Calculated properties

Formula & Symmetry & Case & Theory & Remark & m$_{e}$* [m_e] & experiment \\
\hline
SrSnS3 & P63mc & - & r2SCAN & doubtful & 0.71 & - \\
GaAl$_{5}$P$_{6}$ & Cm, #8 & - & GLLB-SC & doubtful & 0.34 & - \\
high quartz (SiO$_{2}$) & - & +2% equibiaxial strain in (10-10), other strain components zero & r2SCAN & - & 0.52 & SiO2 (amorphous): electron mass 0.5 m_e (film, tunnelling effective mass, thermally grown thin oxide, Fowler-Nordheim tunnelling) \\
HfSi$_{5}$N$_{8}$ & I-4, #82 & - & GLLB-SC & - & 0.40 & - \\
In$_{3}$AlP$_{4}$ & P-43m, #215 & biaxial ε$_{∥}$ = -1.2%, (001) plane & PBE & - & 0.09 & - \\
Zn$_{3}$STe$_{2}$ & P3m1, #156 & - & PBEsol & - & 0.11 & - \\
GeSiO4 & Cmmm & +0.8% uniaxial strain along [100] & PBE+D3 & - & 0.31 & - \\
Ga2Al3P2As3 & R3m & +3% uniaxial strain along [1-100], other dimensions held & PBEsol & - & 0.12 & - \\
In$_{2}$BP$_{2}$As & Imm2, #44 & - & r2SCAN & - & 0.29 & - \\
Be$_{3}$ZnSe$_{4}$ & P-43m, #215 & - & r2SCAN & - & 0.40 & - \\
K2PbSnBr6 & P4/mmm & at 2 GPa & PBE+D3 & - & 0.10 & - \\
H4ScNF4 & I4/mcm & at 4 GPa & PBE+D3(BJ) & doubtful & 0.99 & - \\